Q: What does r2SCAN give for orthorhombic CdZn2Te3 (Cmc2_1) (remark: without LO-TO splitting)?
A: The highest Γ-point phonon frequency is 188 1/cm.

Q: What does HSE06 give for orthorhombic ZnCd2O3 (Cmc2_1)?
A: The computed VBM–CBM gap is 1.4 eV.

Task: estimate the HISS result for Pb3ZnSn2Te6 (Amm2).
Answer: cell volume per atom 32 A^3/atom

Measurements on GaSe (layered) find a band gap of 2.05 eV (300 K, direct).
Task: estimate the HSEsol result for monoclinic gallium(II) selenide (GaSe) (C2/m).
Answer: computed VBM–CBM gap 2.0 eV

Task: estimate the BEEF-vdW result for tetragonal Ni2AuCd (P4/mmm) (-1% uniaxial strain parallel to [100]).
Answer: lowest zone-center optical phonon frequency (negative if imaginary) 78.89 1/cm

Q: What does r2SCAN give for rhombohedral nickel carbide (biaxially strained by +1.2% in the (0001) plane)?
A: The out-of-plane strain ε⊥ for the (0001) orientation is -1.302 %.

Task: estimate the r2SCAN result for Mg2Al3In3 (C222).
Answer: D_calc 4.751 g/cm^3, mean nearest-neighbour (NN) spacing 3.027 Å, lattice parameter along the a axis 6.146 Å, b 8.682 Å, lattice parameter c 6.209 Å and mean interatomic distance between indium and its 12 nearest neighbouring atoms 3.089 Å

Q: What does PBEsol give for tetragonal HfCdZn4 (P4/mmm)?
A: The bulk modulus B0 is 95 GPa.

Task: estimate the PBEsol result for tetragonal Nb2Pd (I4/mcm).
Answer: cell volume per atom 17 A^3/atom

Task: estimate the PBEsol result for cubic AgTl2AlF6 (Fm-3m).
Answer: formation energy per atom -2.3 eV/atom

Q: What does HSE06 give for ScNbP2 (R-3m) (on the lattice of ScZrP2)?
A: The electronic density of states near the Fermi level (within about 0.2 eV) is 0.336 states/eV per atom and the mean Fermi velocity ⟨vF⟩ is 5.370 10⁵ m/s.

Task: estimate the N12 result for rock-salt tantalum monocarbide (Fm-3m) (+1.5% uniaxial strain parallel to [111]).
Answer: electronic density of states near the Fermi level (within about 0.2 eV) 0.305 states/eV per atom, mean Fermi velocity ⟨vF⟩ 9.618 10⁵ m/s, energy difference ΔE with respect to the unstrained lattice 3.196 meV per atom and applied uniaxial stress (σ > 0 for tension) 6.830 GPa